Calculated properties

## spinel cadmium indate in Fd-3m
DFT (r2SCAN) results
calculated Eg: 1.54 eV

## C2 Si1 W1 in P6_3mc
DFT-PBE results
minimum optical phonon frequency ω_min at the Γ point (imaginary modes negative): 51.48 cm-1